| formula | symmetry | system | functional | remark | result |
|---|---|---|---|---|---|
| BaIrGa2 | P63/mmc | neutral Ir interstitial, 32-atom cell, from the pure elements | DFT (PBEsol) | doubtful | E$_{form}$ 1.1 eV |
| BeCs$_4$P$_2$ | R$\bar{3}$m, rhombohedral | - | WC | - | theoretical largest E$_g$ near the Fermi energy 1.061 eV; theoretical energy gap between occupied and unoccupied states 1.061 eV |
| BiCu$_2$La$_5$ | I4/mcm, tetragonal | - | r²SCAN+SOC | - | electronic density of states near the Fermi level (within about 0.4 eV) 1.120 states/eV per atom |
| orthorhombic perovskite NbKO$_3$ | - | Ta$_\text{Nb}$, 1 in 8 | TASK | - | theoretical largest E$_g$ near the Fermi energy 2.931 eV; theoretical energy gap between occupied and unoccupied states 2.931 eV |
| Cs2MgCdP2 | P-4m2 | Sb substituting for Cd, 1 in 8 | DFT (PBEsol) | - | theoretical largest E$_g$ near the Fermi energy 0.646 eV; theoretical energy gap between occupied and unoccupied states 0.000 eV |
| In$_2$Te$_5$(I) | Cc, monoclinic | - | PET-OMat-S+D3(BJ) (machine-learned potential) | - | polycrystalline shear modulus in the Voigt-Reuss-Hill approximation 9.14 GPa; isotropic Young's modulus in the Voigt–Reuss–Hill (VRH) scheme 23.86 GPa; Poisson's ratio (Hill) 0.305 |
| Zn$_4$Cu$_3$La$_2$Mg | P$\bar{4}$m2, tetragonal | neutral V$_\text{Cu}$ (8-fold site), 30-atom cell, from the pure elements | OFR2 | doubtful: it includes the strain energy of another functional's geometry | E$_{form}$ 0.8 eV |
| Cu3In | I4/mmm | (100) surface, 9.5 Å film | r²SCAN+SOC | - | electronic density of states near the Fermi level (within about 0.2 eV) 0.330 states/eV per atom |
| Al$_2$AgTi(1 0 0) slab | I$\bar{4}$m2, tetragonal | 9.7 Å film | PBEsol+SOC | - | work function 4.3 eV |
| Ga$_3$PdRh$_2$Sc$_3$ | P31m, trigonal | neutral V$_\text{Ga}$, 27-atom cell | DFT (r2SCAN) | - | electronic density of states near the Fermi level (within about 0.4 eV) 0.604 states/eV per atom |
| PdVTe$_4$ | - | Bi$_\text{V}$ in a sheet, 1 in 6 | hybrid DFT (HSE06) | doubtful: it includes the strain energy of another functional's geometry | ΔE$_{sub}$ 2.3 eV |
| HgAgRbTe$_2$(1 0 0) slab | C2/m, monoclinic | 20.6 Å film | DFT (LDA) | - | electron affinity χ 3.9 eV |
| AlGaScP$_3$ | C222, orthorhombic | - | hybrid DFT (HSE06) | - | mean separation ⟨d⟩ between scandium and its 4 closest neighbors 2.538 Å |
| V6WMo | Amm2 | neutral V vacancy (site 2 of 4), 32-atom cell | DFT (r2SCAN) | - | electronic density of states near the Fermi level (within about 0.4 eV) 1.247 states/eV per atom |
| Y$_8$C$_3$NS$_4$ | R$\bar{3}$m, rhombohedral | Cl$_\text{S}$ (site 2 of 2), 1 in 8 | hybrid DFT (HSE06) | doubtful | ΔE$_{sub}$ 0.9 eV |
| AgNa$_2$Cl$_3$(0 0 1) slab | I4/mmm, tetragonal | 8.3 Å film | hybrid DFT (HSE06) | - | mean nearest-neighbour distance 2.768 Å; slab thickness between the outermost nuclei 5.661 Å; minimum nearest-neighbour distance 2.722 Å |